MS2 predicts that Cd4Sn2Se3S5 (space group Pm) (remark: doubtful: it includes the strain energy of another functional's geometry) has an enthalpy of mixing ΔH_mix from the I-42m end members Cd2SnSe4 and Cd2SnS4 of 1.731 meV per atom.